{"compound": "Sn2Pb4S2TeSe3", "space_group": "C2", "method": "r2SCAN", "density [g/cm³]": 7.130, "mean distance to the nearest neighbour [Å]": 2.914, "lattice constant a [Å]": 7.491, "lattice constant b [Å]": 13.17, "lattice constant c [Å]": 7.497, "β of the conventional cell [°]": 109.7}
{"compound": "FeAuF6", "space_group": "R-3", "method": "r2SCAN", "density [g/cm³]": 5.583, "mean distance to the nearest neighbour [Å]": 1.936, "lattice constant a [Å]": 5.180, "lattice constant c [Å]": 14.09, "mean distance from the Fe site to its 6 nearest neighbours [Å]": 1.911}
{"compound": "Cu3SbS2Te2", "space_group": "Cmm2", "method": "r2SCAN", "density [g/cm³]": 5.661, "mean distance to the nearest neighbour [Å]": 2.448, "lattice constant a [Å]": 8.010, "lattice constant b [Å]": 8.196, "lattice constant c [Å]": 5.645, "mean distance from the Sb site to its 2 nearest neighbours [Å]": 2.466}
{"compound": "CoVCrSi", "space_group": "F-43m", "method": "PBEsol", "density [g/cm³]": 7.091, "mean distance to the nearest neighbour [Å]": 2.435, "lattice constant a [Å]": 5.625, "mean distance from the V site to its 8 nearest neighbours [Å]": 2.435}
{"compound": "Si5C", "space_group": "I-4m2", "method": "r2SCAN", "density [g/cm³]": 2.559, "mean distance to the nearest neighbour [Å]": 2.168, "lattice constant a [Å]": 3.581, "lattice constant c [Å]": 15.43, "mean distance from the Si site to its 4 nearest neighbours [Å]": 2.243}
{"compound": "Sr2Ba2SbBr5", "space_group": "Immm", "method": "r2SCAN", "density [g/cm³]": 4.140, "mean distance to the nearest neighbour [Å]": 3.179, "lattice constant a [Å]": 4.814, "lattice constant b [Å]": 8.768, "lattice constant c [Å]": 18.46, "mean distance from Sr to its 6 nearest neighbours [Å]": 3.207}
{"compound": "Sc3LuO6", "space_group": "R-3", "method": "r2SCAN", "density [g/cm³]": 5.234, "mean distance to the nearest neighbour [Å]": 2.073, "lattice constant a [Å]": 5.491, "lattice constant c [Å]": 14.79, "mean distance from the Lu site to its 6 nearest neighbours [Å]": 2.217}
{"compound": "In8PAs5Sb2", "space_group": "R3m", "method": "r2SCAN", "density [g/cm³]": 5.463, "mean distance to the nearest neighbour [Å]": 2.652, "lattice constant a [Å]": 4.382, "lattice constant c [Å]": 85.98, "mean distance from the In site to its 4 nearest neighbours [Å]": 2.686}
{"compound": "Nb2YK3O8", "space_group": "P-3m1", "method": "r2SCAN", "density [g/cm³]": 3.523, "mean distance to the nearest neighbour [Å]": 2.045, "lattice constant a [Å]": 6.100, "lattice constant c [Å]": 7.606, "mean distance from the Y site to its 6 nearest neighbours [Å]": 2.255}
{"compound": "InTaHf2", "space_group": "P4/mmm", "method": "r2SCAN", "density [g/cm³]": 13.00, "mean distance to the nearest neighbour [Å]": 2.971, "lattice constant a [Å]": 3.508, "lattice constant c [Å]": 6.773, "mean distance from the Ta site to its 8 nearest neighbours [Å]": 2.937}
{"compound": "ZnNa2SiS4", "space_group": "I-4", "method": "r2SCAN", "density [g/cm³]": 2.523, "mean distance to the nearest neighbour [Å]": 2.323, "lattice constant a [Å]": 6.283, "lattice constant c [Å]": 8.926, "mean distance from the S site to its 2 nearest neighbours [Å]": 2.232}
{"compound": "GaZnMg6", "space_group": "Pm-3", "method": "r2SCAN", "density [g/cm³]": 2.904, "mean distance to the nearest neighbour [Å]": 2.792, "lattice constant a [Å]": 5.436, "mean distance from the Ga site to its 12 nearest neighbours [Å]": 3.041}
{"compound": "B3AlN3As", "space_group": "Pm", "method": "r2SCAN", "density [g/cm³]": 3.650, "mean distance to the nearest neighbour [Å]": 1.609, "lattice constant a [Å]": 5.026, "lattice constant b [Å]": 2.679, "lattice constant c [Å]": 6.132, "β of the conventional cell [°]": 103.7}
{"compound": "Ag3TeO4F", "space_group": "P-43m", "method": "r2SCAN", "density [g/cm³]": 6.268, "mean distance to the nearest neighbour [Å]": 2.118, "lattice constant a [Å]": 5.211, "mean distance from the Te site to its 4 nearest neighbours [Å]": 1.833}
{"compound": "Al2GaIn3P6", "space_group": "Pmm2", "method": "r2SCAN", "density [g/cm³]": 3.952, "mean distance to the nearest neighbour [Å]": 2.424, "lattice constant a [Å]": 4.009, "lattice constant b [Å]": 12.03, "lattice constant c [Å]": 5.696, "mean distance from the P site to its 4 nearest neighbours [Å]": 2.461}
{"compound": "InSbS4", "space_group": "I-4", "method": "r2SCAN", "density [g/cm³]": 3.507, "mean distance to the nearest neighbour [Å]": 2.375, "lattice constant a [Å]": 5.904, "lattice constant c [Å]": 9.913, "mean distance from the Sb site to its 4 nearest neighbours [Å]": 2.354}
{"compound": "MgCd4TeS4", "space_group": "Imm2", "method": "r2SCAN", "density [g/cm³]": 4.548, "mean distance to the nearest neighbour [Å]": 2.537, "lattice constant a [Å]": 4.238, "lattice constant b [Å]": 21.10, "lattice constant c [Å]": 5.958, "mean distance from Te to its 4 nearest neighbours [Å]": 2.773}
{"compound": "Ir3Re", "space_group": "P63/mmc", "method": "r2SCAN", "density [g/cm³]": 22.23, "mean distance to the nearest neighbour [Å]": 2.695, "lattice constant a [Å]": 5.487, "lattice constant c [Å]": 4.371, "mean distance from the Re site to its 12 nearest neighbours [Å]": 2.719}
{"compound": "Si5GeS12", "space_group": "C2", "method": "r2SCAN", "density [g/cm³]": 2.128, "mean distance to the nearest neighbour [Å]": 2.141, "lattice constant a [Å]": 10.81, "lattice constant c [Å]": 12.33, "β of the conventional cell [°]": 115.8, "mean distance from Ge to its 4 nearest neighbours [Å]": 2.231}
{"compound": "SnIrSr2N2", "space_group": "Pmmm", "method": "r2SCAN", "density [g/cm³]": 7.238, "mean distance to the nearest neighbour [Å]": 2.232, "lattice constant a [Å]": 3.739, "lattice constant b [Å]": 4.438, "lattice constant c [Å]": 7.109, "mean distance from the Sn site to its 2 nearest neighbours [Å]": 2.219}
{"compound": "Si2Se3S", "space_group": "C2", "method": "r2SCAN", "density [g/cm³]": 3.541, "mean distance to the nearest neighbour [Å]": 2.216, "lattice constant a [Å]": 10.61, "lattice constant b [Å]": 5.860, "lattice constant c [Å]": 5.763, "β of the conventional cell [°]": 121.7}
{"compound": "Zr3WN4", "space_group": "Pmm2", "method": "r2SCAN", "density [g/cm³]": 9.320, "mean distance to the nearest neighbour [Å]": 2.225, "lattice constant a [Å]": 3.073, "lattice constant b [Å]": 5.584, "lattice constant c [Å]": 5.331, "mean distance from the W site to its 6 nearest neighbours [Å]": 2.194}
{"compound": "NbTaSrCaBa2O9", "space_group": "P3m1", "method": "r2SCAN", "density [g/cm³]": 5.927, "mean distance to the nearest neighbour [Å]": 2.130, "lattice constant a [Å]": 5.859, "lattice constant c [Å]": 7.729, "mean distance from Ba to its 9 nearest neighbours [Å]": 2.898, "mean distance from Ca to its 9 nearest neighbours [Å]": 2.807}
{"compound": "Mg2Zn4TeSSe4", "space_group": "C2/m", "method": "r2SCAN", "density [g/cm³]": 5.477, "mean distance to the nearest neighbour [Å]": 2.582, "lattice constant a [Å]": 6.668, "lattice constant b [Å]": 11.45, "lattice constant c [Å]": 6.641, "β of the conventional cell [°]": 110.1}
{"compound": "Zn4SnTe2Se3", "space_group": "Cm", "method": "r2SCAN", "density [g/cm³]": 5.370, "mean distance to the nearest neighbour [Å]": 2.523, "lattice constant a [Å]": 21.18, "lattice constant b [Å]": 4.200, "lattice constant c [Å]": 6.166, "β of the conventional cell [°]": 100.4}
{"compound": "Sc3K3TeSe5", "space_group": "Cm", "method": "r2SCAN", "density [g/cm³]": 3.943, "mean distance to the nearest neighbour [Å]": 2.856, "lattice constant a [Å]": 7.012, "lattice constant b [Å]": 12.14, "lattice constant c [Å]": 8.012, "β of the conventional cell [°]": 107.0}
{"compound": "NiAs-type BeSe", "lab value": "BeSe (sphalerite, F-43m): density = 4.315 g/cm³", "method": "r2SCAN", "density [g/cm³]": 4.925, "mean distance to the nearest neighbour [Å]": 2.458, "lattice constant a [Å]": 3.514, "lattice constant c [Å]": 5.548, "mean distance from the Be site to its 6 nearest neighbours [Å]": 2.458}
{"compound": "Ca2CuAl7", "space_group": "P4mm", "method": "r2SCAN", "density [g/cm³]": 2.791, "mean distance to the nearest neighbour [Å]": 2.667, "lattice constant a [Å]": 4.173, "lattice constant c [Å]": 11.36, "mean distance from the Cu site to its 5 nearest neighbours [Å]": 2.486}
{"compound": "Nb3Mo2Rh", "space_group": "P4/mmm", "method": "r2SCAN", "density [g/cm³]": 9.630, "mean distance to the nearest neighbour [Å]": 2.757, "lattice constant a [Å]": 3.219, "lattice constant c [Å]": 9.547, "mean distance from the Nb site to its 14 nearest neighbours [Å]": 2.961}
{"compound": "NaCd2GaSe2S2", "space_group": "Fmm2", "method": "r2SCAN", "density [g/cm³]": 4.326, "mean distance to the nearest neighbour [Å]": 2.440, "lattice constant a [Å]": 8.704, "lattice constant b [Å]": 8.863, "lattice constant c [Å]": 10.74, "mean distance from S to its 4 nearest neighbours [Å]": 2.538}
{"compound": "ZrMg3", "space_group": "P-6m2", "method": "PBEsol", "density [g/cm³]": 3.118, "mean distance to the nearest neighbour [Å]": 3.093, "lattice constant a [Å]": 3.093, "lattice constant c [Å]": 10.55, "mean distance from the Mg site to its 12 nearest neighbours [Å]": 3.137}
{"compound": "Mo3Ti5", "space_group": "Cmmm", "method": "r2SCAN", "density [g/cm³]": 6.774, "mean distance to the nearest neighbour [Å]": 2.663, "lattice constant a [Å]": 8.725, "lattice constant b [Å]": 9.346, "lattice constant c [Å]": 3.169, "mean distance from the Ti site to its 8 nearest neighbours [Å]": 2.776}